Computed values

CoW2Cl10 [Cc] was studied in r2SCAN+U+rVV10, where its mean Bader atomic volume of cobalt equals 10.5 Å^3, its mean Bader atomic volume of tungsten equals 13.2 Å^3 and its mean Bader atomic volume of chlorine equals 27.9 Å^3.